Calculations on oxygen adsorbed on Ru(0001) after dosing 3 L O<sub>2</sub> at 350 K with kinetic Monte Carlo on BEEF-vdW (VASP) yield an oxygen coverage of 0.46 ML.

With r2SCAN, we obtain for B in a void on the film side of the a-Ti<sub>0.50</sub>Ge<sub>0.50</sub>/Ge interface (sample 2, site 1, coordinated by 3 Ti and 5 Ge) a volume added by the dopant of 6.41 Å³, an energy left once the dopant is taken out of 0.00035 eV and a volume change left once the dopant is taken out, in size of 0.061 Å³.

With PET-MAD (a learned potential), we obtain for O* on strained Nb(110) (ε = -2.5%) a O adsorption energy at 1/4 ML of -5.74 eV, a O adsorption energy from 1/4 to 1/2 ML of -5.43 eV, a O adsorption energy from 1/2 to 1 ML of -4.93 eV and a upright O vibration at 1/4 ML of 488 cm⁻¹.

Calculations on the insertion of Ga(NH2) into H3Si-SnH3 with MP2 (PySCF) yield an insertion barrier of 101.65 kJ/mol and a reaction energy of -78.09 kJ/mol.